Mn2AlGa5 (C222) was studied in PBEsol, where its energy of mixing from MnAl3 and MnGa3 in the I4/mmm structure equals -11.25 meV/atom, its Poisson's ratio (Hill average) equals 0.319, its longitudinal speed of sound in a polycrystal equals 4.897 km/s, its transverse speed of sound in a polycrystal equals 2.524 km/s and its elastic Debye temperature equals 350.6 K.